DFT results

compound & symmetry & system & functional & result \\
\hline
Zr3GeO & Cmcm, No. 63 & - & r2SCAN+rVV10 & E_f -1.66 eV atom⁻¹ \\
Y2Ir2Cu & Immm, No. 71 & (011)-oriented surface & r2SCAN & surface formation energy 1.55 J m-2 \\